formula  space group  system  method  remark  result  experiment
orthorhombic NiSi  Pnma  (001) facet, 11.2-Å-thick slab  LDA  -  electronic density of states near the Fermi level (within about 0.2 eV) 0.410 states/eV per atom  -
TiMo5  P4/mmm  -  PBE  -  electronic density of states near the Fermi level (within about 0.2 eV) 0.552 states/eV per atom  -
Ga2Se2Te  R-3m  2D form, 1 layer thick  optB88-vdW  -  electronic density of states near the Fermi level (within about 0.2 eV) 0.270 states/eV per atom  -
Fe3Sn  -  film, in (0001) orientation,, t ≈ 8 Å, outermost Sn atoms replaced with Si  r2SCAN  -  electronic density of states near the Fermi level (within about 0.2 eV) 0.859 states/eV per atom; spin polarization near the Fermi level -54.30 %; largest atomic spin magnetic moment 2.864 Bohr magnetons  -
WO2  -  film, in (100) orientation,, ~10 Å thick  vdW-DF-cx  -  electronic density of states near the Fermi level (within about 0.2 eV) 0.376 states/eV per atom  -
InP  -  film, in (110) orientation,, t ≈ 10 Å, outermost In atoms replaced with Al  PBE  doubtful  electronic density of states near the Fermi level (within about 0.2 eV) 0.423 states/eV per atom  -
TiGeSi  C2/c  (110) surface, 7.6 Å film  PBE  -  electronic density of states near the Fermi level (within about 0.2 eV) 0.628 states/eV per atom  -
CdSn2Te3  P-3m1  -  PBE  doubtful  electronic density of states near the Fermi level (within about 0.2 eV) 0.087 states/eV per atom  -
Hf2Ta3  C2/m  -  LDA  -  electronic density of states near the Fermi level (within about 0.2 eV) 1.318 states/eV per atom  -
TiPtSi2  Pmn2_1  (100) facet, 6.1-Å-thick slab  optB88-vdW  -  electronic density of states near the Fermi level (within about 0.2 eV) 0.635 states/eV per atom  -
antifluorite Ir2P  -  (111) facet, 6.5-Å-thick slab  PBE  -  electronic density of states near the Fermi level (within about 0.2 eV) 0.538 states/eV per atom  -
hcp Al  -  (10-10) facet, 9.8-Å-thick slab  PBE  -  electronic density of states near the Fermi level (within about 0.2 eV) 0.454 states/eV per atom  -
ordered Ta0.5Nb0.5WMo  Amm2  -  PBE  -  electronic density of states near the Fermi level (within about 0.2 eV) 0.481 states/eV per atom  -
1T-VS2  P-3m1  -  rev-vdW-DF2  -  electronic density of states near the Fermi level (within about 0.2 eV) 0.723 states/eV per atom; Fermi-surface average of vF 3.184 10⁵ m/s  -
Nb  -  film, in (110) orientation,, t ≈ 9 Å, outermost Nb atoms replaced with Ti  PBE  doubtful  electronic density of states near the Fermi level (within about 0.2 eV) 1.743 states/eV per atom  -
Fe2O3  R-3c  -  PBE  -  electronic density of states near the Fermi level (within about 0.2 eV) 0.758 states/eV per atom; spin polarization near the Fermi level -99.72 %; largest atomic spin magnetic moment 0.898 Bohr magnetons  Fe2O3 (α, R-3c): ordered moment = 4.9 μB (for Fe)
SrSnP  -  film, in (100) orientation,, ≈9-Å-thick layer with the outermost Sn substituted by Ga, indices in the ordered crystal's lattice basis  PBE  doubtful  electronic density of states near the Fermi level (within about 0.2 eV) 0.258 states/eV per atom  -
Ca2P  R-3m  (11-20) facet, 18.7-Å-thick slab  PBEsol  -  electronic density of states near the Fermi level (within about 0.2 eV) 0.546 states/eV per atom  -
Nb2CS2  R-3m  sheet, 1 layer  rev-vdW-DF2  -  electronic density of states near the Fermi level (within about 0.2 eV) 0.299 states/eV per atom  -
TaC  F-43m  -  LDA  -  electronic density of states near the Fermi level (within about 0.2 eV) 0.379 states/eV per atom; Fermi-surface average of vF 6.667 10⁵ m/s  -
Cu2Sb-type Fe2As  -  (100) facet, 3.7-Å-thick slab  LDA  -  electronic density of states near the Fermi level (within about 0.2 eV) 0.915 states/eV per atom; spin polarization near the Fermi level -43.11 %; largest atomic spin magnetic moment 2.454 Bohr magnetons  -
LiZn  -  (111) film, about 14 Å thick, with Pd for the outermost Li  PBEsol  doubtful  electronic density of states near the Fermi level (within about 0.2 eV) 0.309 states/eV per atom  -
VTiCN  R3m  (11-20) facet, 5.9-Å-thick slab  PBE  -  electronic density of states near the Fermi level (within about 0.2 eV) 0.604 states/eV per atom  -
Fe2CoNi  P4/mmm  (110) facet, 6.1-Å-thick slab  r2SCAN  doubtful: the cells may differ in a second way, such as a distortion that only some of them made, so their differences needn't come from the stated change  electronic density of states near the Fermi level (within about 0.2 eV) 0.556 states/eV per atom; spin polarization near the Fermi level -42.57 %  -
CuSe  P4/nmm  2D form, thickness of 2 layers  PBE+D3  -  electronic density of states near the Fermi level (within about 0.2 eV) 0.665 states/eV per atom  -
Nb2CN  Pmmn  (010) surface, 6.6 Å film  r²SCAN+rVV10  doubtful  electronic density of states near the Fermi level (within about 0.2 eV) 0.444 states/eV per atom  -
ordered Na0.5Li0.5Ga4  C2/m  (010) facet, 4.2-Å-thick slab  r²SCAN+D3(BJ)-ATM  doubtful  electronic density of states near the Fermi level (within about 0.2 eV) 0.163 states/eV per atom  -
Ag  Fm-3m  (111) surface, 7.2 Å film  PBE  doubtful  electronic density of states near the Fermi level (within about 0.2 eV) 0.309 states/eV per atom  -
PtNiGeSi  Pmc2_1  (010) facet, 12.0-Å-thick slab  PBEsol  -  electronic density of states near the Fermi level (within about 0.2 eV) 0.487 states/eV per atom  -
ordered Ge0.5SiSn0.5C  P3m1  (11-20) facet, 5.2-Å-thick slab  PBEsol  -  electronic density of states near the Fermi level (within about 0.2 eV) 0.309 states/eV per atom  -
Zn2Al3  -  film, in (010) orientation,, parent-cubic {110} orientation, with a thickness of about 14 Å  PBEsol  doubtful  electronic density of states near the Fermi level (within about 0.2 eV) 0.348 states/eV per atom  -
alpha-MoB2  -  (10-11) facet, 10.2-Å-thick slab  PBEsol  -  electronic density of states near the Fermi level (within about 0.2 eV) 0.356 states/eV per atom  -